[r²SCAN] Ir6Fe3Ni5 (Amm2) (remark: doubtful): alloy formation enthalpy from the I4/mmm parent compounds Ir3Ni4 and Ir3Fe4 = -49.50 meV atom⁻¹